Computed values

| compound | space group | theory | ΔHf [eV atom⁻¹] |
|---|---|---|---|
| trigonal Sn3NbS2Se3 | P3m1 | r²SCAN+rVV10 | -0.4 |